formula	symmetry	case	functional	remark	result
(001)-oriented Hf2MgO5 surface	Cmcm	film thickness 10.4 Å	LAK	doubtful: it includes the strain energy of another functional's geometry	surface energy σ 1.88 J/m2
(11-20)-oriented AsClSr2 surface	R-3m	film thickness 6.7 Å	r2SCAN	-	calculated energy band gap 0.72 eV
CuHf2Pd	P4/mmm	-	PBEsol	-	Debye temperature from elastic constants 226.9 K
LiNbO2	R3m	Ti_Nb, 1/13 substitution	SOGGA	doubtful: it includes the strain energy of another functional's geometry	substitutional energy -0.58 eV
C3N4Nb4Ta3	P3m1	-	MS-B86bl	doubtful: it includes the strain energy of another functional's geometry	E_f -0.70 eV per atom
Ga2AlAs3	C2	Si substituting for As (site 2 of 3), 1 in 24	r2SCAN+SOC	doubtful: it includes the strain energy of another functional's geometry	substitutional energy 1.78 eV
BGa2Mg3Ru3	P31m	Mn_Mg, 1/9 substitution	HSE06	-	average DOS within approximately ±0.4 eV of the Fermi level 0.306 states/eV per atom; electron spin polarization in an energy window around E_F 5.33 %; net spin magnetisation per cell 4.51 μB; largest atomic spin magnetic moment 4.068 μB
(001)-oriented BaSe3Si surface	C2/m	film thickness 5.3 Å	r2SCAN+SOC	doubtful: it includes the strain energy of another functional's geometry	surface energy σ 0.15 J/m2
AgCa2Ga3Pt4	P-4m2	Zn_Ga (5-fold site), 1/12 substitution	LDA	-	average DOS within approximately ±0.4 eV of the Fermi level 0.364 states/eV per atom
As2PtRb2	C2/c	-	HSE06	-	unit cell dimension a 6.787 Å; cell length b 14.58 Å; lattice parameter c 6.374 Å
(110)-oriented AlCoCuIr surface	F-43m	film thickness 8.2 Å	HSE03	-	average DOS within approximately ±0.2 eV of the Fermi level 0.367 states/eV per atom; electron spin polarization in an energy window around E_F -2.79 %; largest atomic spin magnetic moment 2.090 μB
Au3Sn2Sb	C2/c	(110) surface, 13.1 Å film	PBEsol	-	work function φ 4.45 eV
FrAgS	Cmcm	(100) surface, 10.7 Å film	HSE12	-	calculated E_g (direct) 2.934 eV
In3BiTe4	I4/mmm	neutral Bi-on-In antisite (site 2 of 2), 32-atom cell	r2SCAN	-	average outward movement of the atoms coordinating the defect site 0.007 Å; greatest distance moved by any host atom 0.043 Å
SrAu3Ge	C2/m	neutral Ge vacancy, 30-atom cell, from the pure elements	vdW-DF3-opt2	doubtful: it includes the strain energy of another functional's geometry	E_form 1.23 eV
P3Sc7	P6_3mc	neutral V_P, 40-atom host supercell, Sc-rich regime	HSE06	doubtful: it includes the strain energy of another functional's geometry	E_form 0.63 eV